Simulation summary

* CoCu(11-20) surface (P-6m2), 3.7 Å film: DFT-PBE density of electronic states g(E) within roughly 0.2 eV on either side of the Fermi level 0.981 states/eV per atom, spin polarization near the Fermi level -66.89 %, maximum local spin moment 1.924 μB